Simulation summary

GGA-PBEsol predicts that trigonal GaIn$_{2}$P$_{3}$ (P3m1, No. 156) (biaxially strained by -2.25% in the (0001) plane) (remark: without LO-TO splitting) has a top optical phonon of 366 cm-1. HSE predicts that cubic SnCuRuMg (F-43m, No. 216) (remark: without LO-TO splitting) has a top optical phonon of 274 cm-1. r²SCAN gives YGa (Cmcm) (remark: without LO-TO splitting) a top optical phonon of 202 cm-1. PET-OMAD-S (machine-learned potential) gives Au5Cu3 (P4/mmm) (remark: without LO-TO splitting) a top optical phonon of 199 cm-1. r²SCAN predicts that M-type TaLuO$_{4}$ (uniaxial [001] strain of -1%) (remark: without LO-TO splitting) has a top optical phonon of 829 cm-1. GGA-PBEsol predicts that PbHgSn2Se4 (Pmmm) (remark: without LO-TO splitting) has a top optical phonon of 136 cm-1. GGA-PBEsol predicts that trigonal Sn$_{2}$BaTe$_{3}$ (P-3m1, No. 164) (remark: without LO-TO splitting) has a top optical phonon of 133 cm-1. r²SCAN+rVV10 predicts that CrTe2 (P63/mmc) (remark: not the ground state; doubtful; without LO-TO splitting) has a top optical phonon of 341 cm-1. rVV10 predicts that trigonal Pt$_{4}$HfSe$_{9}$Te (P3m1, No. 156) (biaxially strained by +1.6% in the (0001) plane) (remark: without LO-TO splitting) has a top optical phonon of 209 cm-1. MACE-MPA-0 (machine-learned potential) predicts that monoclinic MgHg$_{2}$CdS$_{4}$ (Cm, No. 8) (remark: without LO-TO splitting) has a top optical phonon of 306 cm-1. SevenNet-0 (machine-learned potential) predicts that monoclinic GeBiF$_{5}$ (C2/c, No. 15) (remark: without LO-TO splitting) has a top optical phonon of 506 cm-1. sX-LDA predicts that alpha-O (P = 4.5 GPa) (remark: without LO-TO splitting) has a top optical phonon of 1841 cm-1. GGA-PBEsol predicts that tetragonal SnHgCuAgS$_{4}$ (I-4, No. 82) (remark: without LO-TO splitting) has a top optical phonon of 329 cm-1. GGA-PBEsol predicts that Sr2AlNbO6 (Fm-3m) (remark: without LO-TO splitting) has a top optical phonon of 839 cm-1. SevenNet-l3i5 (machine-learned potential) predicts that tetragonal SnAlAuS$_{4}$ (I-4, No. 82) (remark: without LO-TO splitting) has a top optical phonon of 408 cm-1. PET-OMat-S (machine-learned potential) gives B19 TiPt (Pmma) (+3% uniaxial strain along [001]) (remark: without LO-TO splitting) a top optical phonon of 239 cm-1.